DFT results

In2AuBaGe (I4mm, #107) by HSE06 → D(E) averaged from about 0.4 eV below to about 0.4 eV above EF 0.284 states/eV per atom
Sn3In5Pt4Rh2 (Pm, #6) by r²SCAN+rVV10 → D(E) averaged from about 0.4 eV below to about 0.4 eV above EF 0.439 states/eV per atom
Sn2TaS3Se3 (P3m1, #156) by r²SCAN+D3(BJ) → D(E) averaged from about 0.4 eV below to about 0.4 eV above EF 0.233 states/eV per atom
AgPt4Te8 (I-4m2, #119), P substituting for Te (PTe) (4-fold site), 1 in 16 by HSE06 → D(E) averaged from about 0.4 eV below to about 0.4 eV above EF 0.239 states/eV per atom
Ni2PdGe4 (R-3m, #166) by MS1 → D(E) averaged from about 0.4 eV below to about 0.4 eV above EF 0.342 states/eV per atom
PdCrAs (P-62m, #189), P substituting for As (PAs) (next to 6 Cr and 3 Pd), 11.1% P by PBEsol → D(E) averaged from about 0.4 eV below to about 0.4 eV above EF 0.634 states/eV per atom, DOS spin polarization near EF 24.52 %, total spin moment ms of the cell 25.63 Bohr magnetons, maximum atom-resolved spin moment 2.679 Bohr magnetons
Mo2P3 (C2/m, #12) by r2SCAN → D(E) averaged from about 0.4 eV below to about 0.4 eV above EF 0.365 states/eV per atom
Al7Ag2La2Sr (C2/m, #12) by PBEsol → D(E) averaged from about 0.4 eV below to about 0.4 eV above EF 0.442 states/eV per atom
TiAl3-type InPd3 (I4/mmm, #139), Ti substituting for In (TiIn), 1 in 8 by rMS-RPBEl → D(E) averaged from about 0.4 eV below to about 0.4 eV above EF 0.567 states/eV per atom
CoSc2As (Amm2, #38) by BLYP → D(E) averaged from about 0.4 eV below to about 0.4 eV above EF 0.729 states/eV per atom
Pt9AlSn2 (P4/mmm), neutral Sn vacancy, 24-atom cell by r²SCAN+rVV10+SOC → D(E) averaged from about 0.4 eV below to about 0.4 eV above EF 0.605 states/eV per atom
cubic Laves phase Cr2Ta, Mo substituting for Cr (MoCr), 1 in 16 by HSE06 → D(E) averaged from about 0.4 eV below to about 0.4 eV above EF 0.611 states/eV per atom